First-principles data

gaseous Nb(OMe), name: methoxoniobium
functional: r2SCAN-D4//ωB97X-D3(BJ)
remark: the singlet is spin-contaminated, so the true gap may differ much
electronic energy of the singlet relative to the quintet: 0.78 eV

gaseous MoSCl⁻, quintet, anion of: chlorosulfidomolybdenum
functional: ωB97M-V//ωB97X-D3(BJ)
remark: the singlet is spin-contaminated, so the true gap may differ much
electronic energy of the singlet relative to the quintet: 0.59 eV

gaseous Ru(OMe)2, name: dimethoxoruthenium
functional: ωB97M-V//ωB97X-D3(BJ)
remark: the singlet is spin-contaminated, so the true gap may differ much
electronic energy of the singlet relative to the quintet: 0.29 eV

gaseous WClBr, name: bromochlorotungsten
functional: r2SCAN-D4//ωB97X-D3(BJ)
remark: the singlet is spin-contaminated, so the true gap may differ much; a ground state's spin is unsure
electronic energy of the singlet relative to the quintet: 0.54 eV

gaseous RuH2F⁺, quintet, rearranged, cation of: fluorodihydridoruthenium
functional: r2SCAN-D4//ωB97X-D3(BJ)
remark: the singlet is spin-contaminated, so the true gap may differ much
electronic energy of the singlet relative to the quintet: 0.58 eV

gaseous MoCl3(PMe3)⁻, quintet, anion of: trichloro(trimethylphosphine)molybdenum
functional: B2GP-PLYP-D3(BJ)//ωB97X-D3(BJ)
electronic energy of the singlet relative to the quintet: 0.37 eV
electronic energy of the triplet relative to the quintet: 0.57 eV

gaseous CoS⁺, quintet, cation of: cobalt monosulfide
functional: r2SCAN-D4//ωB97X-D3(BJ)
remark: the singlet is spin-contaminated, so the true gap may differ much
electronic energy of the singlet relative to the quintet: 0.61 eV

gaseous NbI2⁻, quintet, anion of: niobium diiodide
functional: PBE0-D3(BJ)//ωB97X-D3(BJ)
remark: the singlet is spin-contaminated, so the true gap may differ much
electronic energy of the singlet relative to the quintet: 0.88 eV

gaseous Ru(Me-amd)⁻, quintet, anion of: (N,N'-dimethylacetamidinato)ruthenium
functional: B2GP-PLYP-D3(BJ)//ωB97X-D3(BJ)
remark: the singlet is spin-contaminated, so the true gap may differ much
electronic energy of the singlet relative to the quintet: 0.29 eV

gaseous Mn(CO)4⁺, quintet, cation of: tetracarbonylmanganese
functional: PBE0-D3(BJ)//ωB97X-D3(BJ)
remark: the singlet is spin-contaminated, so the true gap may differ much; a ground state's spin is unsure
electronic energy of the singlet relative to the quintet: 0.36 eV

gaseous WCl2, name: tungsten dichloride
functional: ωB97M-V//ωB97X-D3(BJ)
remark: the singlet is spin-contaminated, so the true gap may differ much; a ground state's spin is unsure
electronic energy of the singlet relative to the quintet: 0.38 eV

gaseous Ru(OMe)⁺, quintet, cation of: methoxoruthenium
functional: PBE0-D3(BJ)//ωB97X-D3(BJ)
remark: the singlet is spin-contaminated, so the true gap may differ much
electronic energy of the singlet relative to the quintet: 0.68 eV

gaseous OsCl4, name: osmium tetrachloride
functional: B2GP-PLYP-D3(BJ)//ωB97X-D3(BJ)
remark: a ground state's spin is unsure
electronic energy of the singlet relative to the quintet: -0.04 eV
electronic energy of the triplet relative to the quintet: 0.20 eV

gaseous Mo(iPrCp)H2⁻, quintet, anion of: dihydrido(isopropylcyclopentadienyl)molybdenum
functional: B2GP-PLYP-D3(BJ)//ωB97X-D3(BJ)
remark: the singlet is spin-contaminated, so the true gap may differ much; a ground state's spin is unsure
electronic energy of the singlet relative to the quintet: 0.18 eV

gaseous Cr(PF3)3, name: tris(trifluorophosphine)chromium
functional: PBE0-D3(BJ)//ωB97X-D3(BJ)
remark: a ground state's spin is unsure
electronic energy of the singlet relative to the quintet: 0.37 eV

gaseous WH2F⁻, quintet, anion of: fluorodihydridotungsten
functional: B2GP-PLYP-D3(BJ)//ωB97X-D3(BJ)
remark: the singlet is spin-contaminated, so the true gap may differ much
electronic energy of the singlet relative to the quintet: 0.52 eV